Calculations on the band of the skeletal bend at CH bonded to two C and Ru (mixed with the antisymmetric Ru-C stretch of CH bonded to two C and Ru; the lower in wavenumber of 2 such; 2 modes per cell) at the reacting site before the step O-Ru(C5H5)* + H2O + H2O → O-Ru(OH)* + CpH + H2O (earlier: RuCp2 binds at O-H and loses Cp as CpH) on α-cristobalite SiO2(101) with 4.9 single silanols per nm² (1.6 nm² cell) with r2SCAN+rVV10 (remark: such values missed their lab check in r2SCAN+rVV10) yield a harmonic wavenumber of the band's lowest mode of 577 cm-1 and a harmonic wavenumber of the band's highest mode of 587 cm-1.